{"compound": "Bi4F13Fr", "space_group": "I-4", "method": "r2SCAN", "average electron effective mass [m0]": 2.00}
{"compound": "C9H15CoNO7P2", "space_group": "Cc", "method": "r2SCAN+rVV10", "average electron effective mass [m0]": 38.00}
{"compound": "AgSTeY", "space_group": "R-3m", "method": "r2SCAN+rVV10", "average electron effective mass [m0]": 0.75}
{"compound": "Ni6PdO8", "space_group": "Fm-3m", "method": "r2SCAN+U", "average electron effective mass [m0]": 0.97}